Calculated properties

r²SCAN+rVV10 on rescaled r²SCAN geometries gives F trapped at a vacancy of Al in Al3Sc (scandium trialuminide) in Pm-3m (remark: not checked against measurements) a common logarithm of the vacancy content per matrix atom that puts half of the F in F–vacancy complexes at 100 °C of -17.2, a common logarithm of the vacancy content per matrix atom that puts half of the F in F–vacancy complexes at 400 °C of -9.8 and a common logarithm of the vacancy content per matrix atom that puts half of the F in F–vacancy complexes at 800 °C of -6.3.
r²SCAN+rVV10 on rescaled r²SCAN geometries gives F trapped at a vacancy of Al in AuAl2 (gold dialuminide) in Fm-3m (remark: not checked against measurements; it has a very soft mode at the vacancy, so its vibrations are rough) a common logarithm of the vacancy content per matrix atom that puts half of the F in F–vacancy complexes at 100 °C of -12.0, a common logarithm of the vacancy content per matrix atom that puts half of the F in F–vacancy complexes at 400 °C of -6.7 and a common logarithm of the vacancy content per matrix atom that puts half of the F in F–vacancy complexes at 800 °C of -4.3.
PBEsol on rescaled r²SCAN geometries gives F trapped at a vacancy in Ti (titanium) in P63/mmc (remark: not checked against measurements) a common logarithm of the vacancy content per matrix atom that puts half of the F in F–vacancy complexes at 100 °C of -9.4, a common logarithm of the vacancy content per matrix atom that puts half of the F in F–vacancy complexes at 400 °C of -5.6 and a common logarithm of the vacancy content per matrix atom that puts half of the F in F–vacancy complexes at 800 °C of -3.8.
PBEsol on rescaled r²SCAN geometries predicts that F trapped at a vacancy of Ti in TiN in Fm-3m (remark: not checked against measurements) has a common logarithm of the vacancy content per matrix atom that puts half of the F in F–vacancy complexes at 100 °C of -28.9, a common logarithm of the vacancy content per matrix atom that puts half of the F in F–vacancy complexes at 400 °C of -16.6 and a common logarithm of the vacancy content per matrix atom that puts half of the F in F–vacancy complexes at 800 °C of -10.9.
r²SCAN+rVV10 on rescaled r²SCAN geometries gives F trapped at a vacancy of Al in CuAl2 (copper dialuminide) in I4/mcm (remark: not checked against measurements) a common logarithm of the vacancy content per matrix atom that puts half of the F in F–vacancy complexes at 100 °C of -10.2, a common logarithm of the vacancy content per matrix atom that puts half of the F in F–vacancy complexes at 400 °C of -6.0 and a common logarithm of the vacancy content per matrix atom that puts half of the F in F–vacancy complexes at 800 °C of -4.1.
r²SCAN+rVV10 on rescaled r²SCAN geometries predicts that F trapped at a vacancy of Ta in TaN (tantalum(III) nitride) in P-62m (energetically most favorable Ta site) (remark: not checked against measurements) has a common logarithm of the vacancy content per matrix atom that puts half of the F in F–vacancy complexes at 100 °C of -26.7, a common logarithm of the vacancy content per matrix atom that puts half of the F in F–vacancy complexes at 400 °C of -15.2 and a common logarithm of the vacancy content per matrix atom that puts half of the F in F–vacancy complexes at 800 °C of -9.9.
PBEsol on rescaled r²SCAN geometries gives F trapped at a vacancy of N in Ta2N in P-31m (the lowest of the inequivalent N sites) (remark: not checked against measurements; includes the vacancy's move to another kind of site) a common logarithm of the vacancy content per matrix atom that puts half of the F in F–vacancy complexes at 100 °C of -11.3, a common logarithm of the vacancy content per matrix atom that puts half of the F in F–vacancy complexes at 400 °C of -6.5 and a common logarithm of the vacancy content per matrix atom that puts half of the F in F–vacancy complexes at 800 °C of -4.3.
r²SCAN+rVV10 on rescaled r²SCAN geometries gives F trapped at a vacancy of Si in TiSi2 (titanium disilicide) in Cmcm (energetically most favorable Si site) (remark: not checked against measurements) a common logarithm of the vacancy content per matrix atom that puts half of the F in F–vacancy complexes at 100 °C of -33.5, a common logarithm of the vacancy content per matrix atom that puts half of the F in F–vacancy complexes at 400 °C of -18.8 and a common logarithm of the vacancy content per matrix atom that puts half of the F in F–vacancy complexes at 800 °C of -12.0.
PBEsol on rescaled r²SCAN geometries gives F trapped at a vacancy of Ta in TaSi2 in P6222 (remark: not checked against measurements) a common logarithm of the vacancy content per matrix atom that puts half of the F in F–vacancy complexes at 100 °C of -34.5, a common logarithm of the vacancy content per matrix atom that puts half of the F in F–vacancy complexes at 400 °C of -19.5 and a common logarithm of the vacancy content per matrix atom that puts half of the F in F–vacancy complexes at 800 °C of -12.5.